Crystal  Space group  Case  Method  Remark  Ionization energy [eV]
KTlS  P21/m  (100) face, t_film = 5.6 Å  GGA-PBEsol  -  3.50
WTi2VO8  Cmmm  (100) face, t_film = 9.8 Å  r2SCAN+D3(BJ)  not the ground state  5.18